Rh2Zr3Sc2 (C2/m, no. 12) by DFT (r2SCAN) => ε_2^inter(3 eV) 14, ε_2^inter(5 eV) 8.1
GaIr3Zr2 (P6_3/mmc, no. 194) by DFT (r2SCAN) => ε_2^inter(3 eV) 19, ε_2^inter(5 eV) 9.2